Calculated properties

crystal; symmetry; system; theory; theoretical smallest valence-to-conduction band gap at the same k-point [eV]
rhombohedral ordered CdS₀.₂Te₀.₈; R3m, no. 160; -0.8% strain applied along the [1-100] axis; r2SCAN; 0.694